First-principles data

With DD-r2SCANH, we obtain for Ba2AuAs (R-3m, no. 166) a calculated energy gap of 1.13 eV.

With HISS, we obtain for CdZn3Si2O8 (R-3m, no. 166) a calculated energy gap of 5.06 eV.